[r²SCAN+rVV10//rev-vdW-DF2] elementary step H2O2_ad → 2 OH_ad on Ir(111) with an O precoverage of 9.7 × 10¹⁴ atoms/cm², simulation cell of 1.03 nm² in the surface plane (remark: the same calculation in rev-vdW-DF2 missed its lab check on clean surfaces' barriers; the layer rearranges into a higher form than its reference, and a lower one may exist; a structure isn't fully relaxed; the search may have missed a lower arrangement of the layer): transition-state energy relative to the adsorbed reactant = 0.25 eV, reverse activation barrier from the separately adsorbed products = 2.07 eV
[RPBE//rev-vdW-DF2] reaction Ni(CH2CHCH2)(Cp)* → Ni(CH2CHCH)(Cp)* + H* on Ni/Si-terminated NiSi(111) precovered with 2.6 H per nm², simulation cell of 1.16 nm² in the surface plane (remark: the layer rearranges into a higher form than its reference, and a lower one may exist; the surface itself rearranges; the reactant is unbound in this method, so this means little): transition-state energy relative to the adsorbed reactant = 1.43 eV
[r²SCAN+rVV10//rev-vdW-DF2] reaction Al(C2H5)3* → Al(C2H5)2* + C2H5* on Al-terminated θ-CuAl2(001) precovered with 2.2 Me-amd per nm², 1.83 nm² cell, Me-amd: N,N'-dimethylacetamidinate (remark: the same calculation in rev-vdW-DF2 missed its lab check on clean surfaces' barriers; the surface itself rearranges; the layer has a lower arrangement that the search missed; the barrier may be too high, as the path starts above the reactants' lowest state; the saddle has no imaginary mode on a rigid slab; the layer rearranges into a higher form than its reference, and a lower one may exist): transition-state energy relative to the adsorbed reactant = 0.35 eV
[RPBE//rev-vdW-DF2] the reaction cyclo[C(CH2)CCCHCH]* → cyclo[C(CH)CCCHCH]* + H* on Al-terminated D023-ZrAl3(110): transition-state energy relative to the adsorbed reactant = 1.58 eV
[optB88-vdW//rev-vdW-DF2] the reaction MoO2(acac)2* → MoO2(CH3C(O)CHC(CH2)O)(acac)* + H* on Mo(321) precovered with 16.2 B per nm², 1.67 nm² cell, acac: acetylacetonate (remark: the same calculation in rev-vdW-DF2 missed its lab check on clean surfaces' barriers): transition-state energy relative to the adsorbed reactant = 0.85 eV, ETS − E(gas-phase reactant) = -3.49 eV
[RPBE//rev-vdW-DF2] reaction Ru(C2H5)Cp(CO)2* → Ru(C2H5)(CO)2* + (Cp)* on Ru(0001) precovered with 3.1 C2H5 per nm², simulation cell of 1.59 nm² in the surface plane (remark: the barrier may be too high, as the path starts above the reactants' lowest state; the path may rise further; only an estimate, as no saddle converged; the reactant is unbound in this method, so this means little): transition-state energy relative to the adsorbed reactant = 0.97 eV
[optB88-vdW//rev-vdW-DF2] elementary step SiBr2I2* → SiBr2I* + I* on the Si-terminated ZrSi2(021) surface, axes c < a < b (remark: the same calculation in rev-vdW-DF2 missed its lab check): transition-state energy relative to the adsorbed reactant = 0.00 eV, ETS − E(gas-phase reactant) = -0.97 eV
[optB88-vdW//rev-vdW-DF2] the reaction PF2* → PF* + F* on Rh(100) (remark: the same calculation in rev-vdW-DF2 missed its lab check): transition-state energy relative to the adsorbed reactant = 0.43 eV
[optB88-vdW//rev-vdW-DF2] AlH(N(CH3)3)(ads) → AlH(ads) + N(CH3)3(ads) on RuAl(110) (Al/Ru-terminated) (remark: the same calculation in rev-vdW-DF2 missed its lab check): transition-state energy relative to the adsorbed reactant = 1.03 eV
[optB88-vdW//rev-vdW-DF2] the reaction Ni(CH3N(CH3)CH2C(CH3)O)* → Ni* + CH3N(CH3)CH2C(CH3)O* on Al-terminated Ni2Al3(10-11) (remark: the same calculation in rev-vdW-DF2 missed its lab check; the saddle has no imaginary mode on a rigid slab; an earlier saddle may be higher): transition-state energy relative to the adsorbed reactant = 0.81 eV
[rev-vdW-DF2] dissociation of adsorbed CH3N(CH3)CHCH into adsorbed CH3N(CH2)CHCH and H on the Co/Si-terminated CoSi2(110) surface (remark: this method missed its lab check): transition-state energy relative to the adsorbed reactant = 0.96 eV